tetragonal Cu<sub>2</sub>AgMg<sub>3</sub> [P4/mmm] was studied in MACE-MPA-0 (machine-learned potential), where its elastic stiffness constant C<sub>44</sub> equals 49.78 GPa, its Poisson's ratio (Voigt–Reuss–Hill average) equals 0.300, its longitudinal acoustic velocity (polycrystalline average) equals 4.441 km/s, its transverse elastic wave velocity in the polycrystal equals 2.373 km/s and its Debye temperature from elastic constants equals 309.5 K.
Within PBEsol, rhombohedral In<sub>4</sub>Au<sub>3</sub>AgO<sub>8</sub> [R-3m] is found to have an elastic stiffness constant C<sub>44</sub> of 16.48 GPa, a maximum zone-centre vibrational frequency of the computational cell of 626.9 1/cm, an E<sub>mix</sub> (ref. AgInO<sub>2</sub> and AuInO<sub>2</sub>, both R-3m) of -9.461 meV atom⁻¹, a Poisson's ratio (Voigt–Reuss–Hill average) of 0.378, a longitudinal acoustic velocity (polycrystalline average) of 4.427 km/s and a transverse elastic wave velocity in the polycrystal of 1.961 km/s.
Within SevenNet-l3i5+D3(BJ) (machine-learned potential), tetragonal ordered CsSrP<sub>0.5</sub>As<sub>0.5</sub> [P4mm] is found to have an elastic stiffness constant C<sub>44</sub> of 1.20 GPa and a Poisson's ratio (Voigt–Reuss–Hill average) of 0.367.
Within MACE-MPA-0 (machine-learned potential), tetragonal Zn<sub>4</sub>Ag<sub>3</sub>Co [P4/mmm] is found to have an elastic stiffness constant C<sub>44</sub> of 49.76 GPa, a Poisson's ratio (Voigt–Reuss–Hill average) of 0.350, a longitudinal acoustic velocity (polycrystalline average) of 3.850 km/s, a transverse elastic wave velocity in the polycrystal of 1.851 km/s and a Debye temperature from elastic constants of 251.0 K.
rhombohedral CrScSr<sub>3</sub>O<sub>6</sub> [R-3c] was studied in rigid-ion Morse (force field) (remark: not the ground state), where its elastic stiffness constant C<sub>44</sub> equals 45.40 GPa and its Poisson's ratio (Voigt–Reuss–Hill average) equals 0.269.
Within PET-OMat-S (machine-learned potential), hexagonal Ni<sub>4</sub>Zr<sub>3</sub>Si<sub>2</sub> [P-62m] is found to have an elastic stiffness constant C<sub>44</sub> of 103.9 GPa, a Poisson's ratio (Voigt–Reuss–Hill average) of 0.292, a longitudinal acoustic velocity (polycrystalline average) of 6.095 km/s, a transverse elastic wave velocity in the polycrystal of 3.305 km/s and a Debye temperature from elastic constants of 446.5 K.
trigonal PtRh<sub>2</sub>Mn<sub>3</sub> [P-3m1] was studied in PET-OMat-S (machine-learned potential), where its elastic stiffness constant C<sub>44</sub> equals 76.87 GPa, its Poisson's ratio (Voigt–Reuss–Hill average) equals 0.268, its longitudinal acoustic velocity (polycrystalline average) equals 4.919 km/s, its transverse elastic wave velocity in the polycrystal equals 2.769 km/s and its Debye temperature from elastic constants equals 376.8 K.
CsRb2Ag3As2 [R-3m] was studied in PBEsol, where its elastic stiffness constant C<sub>44</sub> equals 13.13 GPa, its maximum zone-centre vibrational frequency of the computational cell equals 236.7 1/cm, its E<sub>mix</sub> (ref. Cs<sub>3</sub>Ag<sub>3</sub>As<sub>2</sub> and Rb<sub>3</sub>Ag<sub>3</sub>As<sub>2</sub>, both R-3m) equals -13.03 meV atom⁻¹, its Poisson's ratio (Voigt–Reuss–Hill average) equals 0.294, its longitudinal acoustic velocity (polycrystalline average) equals 2.673 km/s and its transverse elastic wave velocity in the polycrystal equals 1.444 km/s.
Within PBEsol, tetragonal AgKC<sub>2</sub> [P4/mmm] is found to have an elastic stiffness constant C<sub>44</sub> of 2.37 GPa and a Poisson's ratio (Voigt–Reuss–Hill average) of 0.289.
rhombohedral AlGa<sub>3</sub>B<sub>3</sub>N<sub>7</sub> [R3m] was studied in SevenNet-0 (machine-learned potential), where its elastic stiffness constant C<sub>44</sub> equals 83.52 GPa, its Poisson's ratio (Voigt–Reuss–Hill average) equals 0.373 and its theoretical Vickers hardness (H<sub>v</sub>, empirical model) equals 10.16 GPa.
tetragonal ordered Cd<sub>0.25</sub>Hg<sub>0.25</sub>Zn<sub>0.5</sub>Te [P-4m2] was studied in optB88-vdW, where its elastic stiffness constant C<sub>44</sub> equals 20.06 GPa.
tetragonal CoTi<sub>4</sub>Ge<sub>3</sub> [I4/mcm] was studied in SevenNet-0 (machine-learned potential), where its elastic stiffness constant C<sub>44</sub> equals 21.96 GPa, its Poisson's ratio (Voigt–Reuss–Hill average) equals 0.382, its longitudinal acoustic velocity (polycrystalline average) equals 5.489 km/s, its transverse elastic wave velocity in the polycrystal equals 2.396 km/s and its Debye temperature from elastic constants equals 325.5 K.